First-principles data

- α-cristobalite SiO2(101) with 4.9 single silanols per nm², reaction O-Si(NMe2)3* + H2O → O-Si(NMe2)2(OH)* + HNMe2 (co-reactant's ligand exchange; following O-H* + Si(NMe2)4 → O-Si(NMe2)3* + HNMe2; the grafted Si is bonded to one O of the surface), 1.63 nm² cell: rev-vdW-DF2//r2SCAN+rVV10 (remark: not checked against measurements) binding energy of the reactant to the surface (negative if bound) -0.67 eV, net energy change from isolated reactants to isolated products -0.28 eV, reaction energy ΔE at the best site sampled, with reactants and products at infinite separation -0.53 eV, reaction energy from isolated reactants to adsorbed products (before desorption) -0.66 eV, ΔE for desorption of the volatile product 0.39 eV
- β-Si3N4(0001) (NH2: 6.0/nm², NH: 6.0/nm²), reaction N-GaMe2* + N2H4 → N-GaMe(NHNH2)* + CH4 (co-reactant's ligand exchange; following N-H* + GaMe3 → N-GaMe2* + CH4; the grafted Ga is bonded to one N and one NH2 of the surface), A_cell = 1.50 nm²: HSE06-D3(BJ)//r2SCAN+rVV10 with a ωB97M-V cluster correction (remark: not checked against measurements) binding energy of the reactant to the surface (negative if bound) -0.53 eV, net energy change from isolated reactants to isolated products -0.62 eV, reaction energy from isolated reactants to adsorbed products (before desorption) -0.80 eV, ΔE for desorption of the volatile product 0.18 eV
- OH/H-terminated Ge(100)-(2×1) (one of each per dimer, all OH on one side of the row), etch step (*Ge)2(*GeH)Ge(OH) + HF(g) → (*Ge)2(*GeH)GeF + H2O(g) (HF replacing OH), at the Ge coordinated before reaction to one O (1.80 Å) and three Ge (2.44, 2.45, 2.52 Å), the 1.80 Å bond breaking, 1.28 nm² cell: HSE06-D3(BJ)//r2SCAN+rVV10 with a CCSD(T) cluster correction (remark: not checked against measurements) adsorption energy ΔE_ads of the unreacted species (more negative = more strongly bound) -0.67 eV, net energy change from isolated reactants to isolated products -0.19 eV, reaction energy from separated reactants to adsorbed products -0.70 eV, energy required to desorb the volatile reaction product 0.51 eV
- GaAs (111)B (clean, 2x2 reconstruction), reaction HCl(g) → Cl* + H* (dissociative adsorption) at two atoms of one trimer (bare As and bare As), in-plane supercell area 1.66 nm²: r2SCAN+rVV10 (remark: not checked against measurements) E_ads of the unreacted molecule (negative = bound) -0.33 eV, energy of reaction, from isolated reactants to product 1.02 eV, reaction energy for the lowest-energy site found, from separated reactants to product 1.02 eV
- bare α-Al2O3(0001), etch step CH3Cl(g) → CH3 (on 1 O) + Cl (on 1 Al), with the surface's O-Al and O-Al formed (CH3Cl breaking its C-Cl bond), 1.37 nm² cell: r2SCAN+rVV10 (remark: not checked against measurements) adsorption energy E_ads prior to reaction, with negative values for exothermic adsorption -0.96 eV, reaction energy referenced to the separated reactants -1.88 eV
- ScF3(100) (5-fold-coordinated site), ligand transfer F* + GeCl4 → Cl* + GeFCl3, which hands Cl to a top Sc atom (originally bonded to 5 F), 1.62 nm² slab cell: HSE06-D3(BJ)//r2SCAN+rVV10 (remark: not checked against measurements) adsorption energy E_ads prior to reaction, with negative values for exothermic adsorption -0.57 eV, energy of reaction between the separated reactants and the separated products 0.22 eV, reaction energy from the separated reactants to the adsorbed products, before desorption -0.47 eV, desorption energy of the gaseous reaction product 0.69 eV
- Si(111) with one H on each top Si atom, etch step (*Si)3SiI + I(g) → (*Si)2SiI2 + *Si• (I• breaking the Si-Si back bond), 1.15 nm² slab cell: HSE06-D3(BJ)//r2SCAN+rVV10 (remark: not checked against measurements; without the halogen atom's spin-orbit coupling) adsorption energy E_ads prior to reaction, with negative values for exothermic adsorption -0.53 eV
- clean GaN(10-10), reaction B(C2H5)3(g) → B(C2H5)2* + C2H5* (dissociative adsorption; B(C2H5)2 goes to the N atom and C2H5 to the Ga atom) at two top atoms that face each other across a trough (bare Ga and bare N), 1.32 nm² cell: ωB97M-V//r2SCAN+rVV10 (remark: not checked against measurements) E_ads of the unreacted molecule (negative = bound) -1.68 eV, energy of reaction, from isolated reactants to product -2.03 eV
- clean m-HfO2(001), etch step Cl2(g) → Cl (on 1 Hf and 1 O) + Cl (on 2 Hf), with the surface's Hf-O formed, and Hf-O parted (Cl2 breaking its Cl-Cl bond), 1.06 nm² slab cell: ωB97M-V//r2SCAN+rVV10 (remark: not checked against measurements; the surface is metastable, as it has a lower form) adsorption energy E_ads prior to reaction, with negative values for exothermic adsorption -0.50 eV, reaction energy referenced to the separated reactants -1.87 eV
- HfF4 (100), ligand transfer F* + WCl6 → Cl* + WFCl5, which hands Cl to a top Hf atom (originally bonded to 6 F), 1.52 nm² slab cell: ωB97M-V//r2SCAN+rVV10 (remark: not checked against measurements) adsorption energy E_ads prior to reaction, with negative values for exothermic adsorption -0.98 eV, energy of reaction between the separated reactants and the separated products -0.06 eV, reaction energy from the separated reactants to the adsorbed products, before desorption -1.00 eV, desorption energy of the gaseous reaction product 0.94 eV
- Si0.5Ge0.5(100)-(2×1), with one H on each dimer atom, etch step (*Ge)(*Si)(*SiH)GeH + HCl(g) → (*Ge)(*Si)GeHCl + *SiH2 (HCl breaking the Ge-Si dimer bond), at the Ge that starts bonded to H at 1.54, Si at 2.40, Si at 2.46 and Ge at 2.44 Å, whose 2.46 Å bond breaks, 1.22 nm² cell: HSE06-D3(BJ)//r2SCAN+rVV10 (remark: not checked against measurements; one random arrangement of the alloy) adsorption energy ΔE_ads of the unreacted species (more negative = more strongly bound) -0.25 eV, ΔE_rxn from isolated reactants to product -0.69 eV